MACE-MPA-0 (machine-learned potential) gives La6Al2O (Fm-3m) (remark: without LO-TO splitting) a highest phonon wavenumber at q = 0 (without LO–TO splitting) of 240 cm-1. SevenNet-l3i5 (machine-learned potential) gives MgCu$_2$SiSe$_3$Te (Cm) (remark: without LO-TO splitting) a highest phonon wavenumber at q = 0 (without LO–TO splitting) of 384 cm-1. r2SCAN gives hcp Ni (P63/mmc) (remark: without LO-TO splitting) a highest phonon wavenumber at q = 0 (without LO–TO splitting) of 290 cm-1. PBEsol gives ScNbO$_4$ (scandium orthoniobate) (Cmc2$_1$) (ε$_{biax}$ = +1.6% in the (001) plane) (remark: without LO-TO splitting) a highest phonon wavenumber at q = 0 (without LO–TO splitting) of 933 cm-1. PBEsol predicts that CsBC (P-6m2) (remark: without LO-TO splitting) has a highest phonon wavenumber at q = 0 (without LO–TO splitting) of 747 cm-1. PBEsol gives Fe3Pb (P63/mmc) (remark: without LO-TO splitting) a highest phonon wavenumber at q = 0 (without LO–TO splitting) of 254 cm-1. PBEsol gives ReNiB$_2$ (Amm2) (remark: without LO-TO splitting) a highest phonon wavenumber at q = 0 (without LO–TO splitting) of 697 cm-1. r2SCAN predicts that BaS$_3$ (barium trisulfide) (Aea2) (uniaxial strain ε = -1.2% along [010]) (remark: without LO-TO splitting) has a highest phonon wavenumber at q = 0 (without LO–TO splitting) of 477 cm-1. LDA predicts that ordered GeS$_{0.4}$Te$_{0.6}$ (Cm) (remark: without LO-TO splitting) has a highest phonon wavenumber at q = 0 (without LO–TO splitting) of 255 cm-1. r2SCAN predicts that PtPbF6 (R-3) (on the lattice of NiPbF6) (remark: without LO-TO splitting) has a highest phonon wavenumber at q = 0 (without LO–TO splitting) of 626 cm-1. r2SCAN gives Cu$_2$CdGeSe$_3$Te (Cm) (remark: without LO-TO splitting) a highest phonon wavenumber at q = 0 (without LO–TO splitting) of 254 cm-1. PET-OMAD-S (machine-learned potential) gives Y2SiSe (P4/mmm) (remark: without LO-TO splitting) a highest phonon wavenumber at q = 0 (without LO–TO splitting) of 274 cm-1.